First-principles data

With HISS, we obtain for a (11-20)-oriented AgCsTeCl6 surface [P312, no. 149] (10.4 Å slab) an ionization energy of 7.56 eV.
With DFT (PBEsol), we obtain for a neutral S vacancy (site 2 of 2) in HgGa2S2Se2 [P1] (35-atom cell, from the pure elements) a formation energy of 2.04 eV.
With DFT (PBEsol), we obtain for a neutral vacancy on the antimony sublattice in CuSbS2 (copper antimony disulfide) [P-1, no. 2] (pure-element reservoirs, 32-atom supercell) a formation energy of 1.46 eV.
Calculations on a (100)-oriented NbNiO4 surface [C2/m, no. 12] (11.4 Å slab) with PBEsol+DMFT yield a theoretical band gap of 0.00 eV.
Calculations on a neutral vacancy on the cadmium sublattice (next to 3 S and 1 Se) in Hg3Cd3S4Se2 [P3m1, no. 156] (36 atoms/cell) with DFT (r2SCAN) (remark: doubtful: the moment doesn't fit the electron count, so bands are partly filled on this k-mesh) yield a net spin moment of the cell of 0.874 μB and a largest spin moment on one atom of 0.103 μB.
Calculations on Pd substituting for Pt (site 3 of 4) in Fe2Pt9Au [P4/mmm] (1 in 36) with DFT (PBEsol) yield a substitution energy of 0.09 eV.
With DFT-LDA, we obtain for Ga2Mn2Se5 [P-3m1, no. 164] (remark: not the ground state; doubtful) a spin polarisation near the Fermi level of -4.97 %.
Calculations on a neutral gallium antisite on the gold site in GaZnAu2Sr [I-4m2, no. 119] (25 atoms/cell) with TM yield a density of states within about 0.4 eV of the Fermi level of 0.457 states/eV per atom.
With hybrid DFT (HSE06), we obtain for a neutral vacancy on the germanium sublattice (4-fold site) in Rh4La2Ge3Si [P-4m2, no. 115] (40 atoms/cell) a density of states within about 0.4 eV of the Fermi level of 0.424 states/eV per atom.
With DFT-LDA, we obtain for a gallium substitutional on zinc (12-fold site) in Zn5YMg7 [C2, no. 5] (1-in-10 replacement) (remark: doubtful: it includes the strain energy of another functional's geometry) a substitution energy of -0.28 eV.
Calculations on the (100) surface of PdAu4Ag3 [I4/mmm] (10.1 Å film) with DFT (PBEsol) yield a work function of 4.93 eV.
With DFT (PBEsol), we obtain for a neutral ruthenium antisite on the zirconium site (11-fold site) in RuZrSi [Cc, no. 9] (pure-element reservoirs, 36-atom supercell) a formation energy of 2.16 eV.